Li2Ta4O11 (R-3c)
functional: r²SCAN
ε_inf: 4.69
lattice contribution to the static dielectric constant: 44.3
optical index n: 2.17
linear birefringence: 0.055
reflectance in the transparent region below the gap: 0.136
electronic polarizability: 26.9 Å³ per formula unit

B2 Ga1 Mg2 Rh5 (P4/mbm), B 1s XPS peak, reference: ZrB2, in space group 191
functional: r²SCAN
core-electron binding energy (CEBE) measured from the Fermi level: 188.11 eV
XPS chemical shift: 0.21 eV
core-level binding energy shift due to initial-state effects: 0.49 eV
core-level shift due to final-state effects: -0.28 eV

N3 Nb1 Sr2 (C2/c), temperature: 600 K
functional: r²SCAN
50% quantile of the κ_L-weighted phonon frequency distribution for a 100 nm grain size: 58 cm^-1
90% quantile of the κ_L-weighted phonon frequency distribution for a 100 nm grain size: 313 cm^-1

F3 Ge3 O4 P1 (P1), free holes
functional: HSE06 with spin–orbit coupling
max. power factor/τ (T = 300 K): 10 ×10¹⁰ W/(m K² s)
max. power factor/τ (T = 600 K): 21 ×10¹⁰ W/(m K² s)
max. power factor/τ (T = 900 K): 25 ×10¹⁰ W/(m K² s)

Nd₂O₃ (neodymium oxide) (P-3m1)
functional: r²SCAN
wavenumber of the highest-lying longitudinal polar phonon: 590 cm^-1

Cr1 In2 O6 Sc1 (R3)
functional: HSE
ε_inf: 4.34
optical index n: 2.08
linear birefringence: 0.052
reflectance in the transparent region below the gap: 0.124
electronic polarizability: 14.6 Å³ per formula unit

Bi1 In3 O8 Sr2 (R3m)
functional: r²SCAN
remark: without LO-TO splitting
top zone-centre optical mode: 589 cm^-1

Pt1 Sc3 Zn2 (P-3m1)
functional: r²SCAN
ω_p (E ∥ a): 4.3 eV
plasma energy along the c axis: 3.6 eV

Ba2 O5 Te2 (Pm)
functional: r²SCAN
ε_inf: 3.92
lattice contribution to the static dielectric constant: 7.11
optical index n: 1.98
linear birefringence: 0.114
reflectance in the transparent region below the gap: 0.108
electronic polarizability: 22.0 Å³ per formula unit

CsCl-type ruthenium aluminide, temperature: 300 K
functional: r²SCAN
3rd-order/2nd-order force ratio in percent for thermal displacements with classical statistics: 14
Γ_4ph as a percentage of Γ_total for heat-carrying phonons: 10
wave-like tunneling share of κ_L in percent: 0.00

Al16 Ni7 Zr6 (Fm-3m)
functional: r²SCAN
d_NN(Ni–Al): 2.45 Å
d_NN(Zr–Al): 2.85 Å

P2 S6 Ti1 (Fdd2)
functional: r2SCAN and r2SCAN+rVV10
remark: signs depend on the cell's orientation
lattice-mediated part of the Pockels coefficient r23: 4.08 pm/V
lattice-mediated part of the Pockels coefficient r33: -5.04 pm/V
lattice-mediated part of the Pockels coefficient r42: 2.67 pm/V
lattice-mediated part of the Pockels coefficient r13: 3.63 pm/V
lattice-mediated part of the Pockels coefficient r51: 0.97 pm/V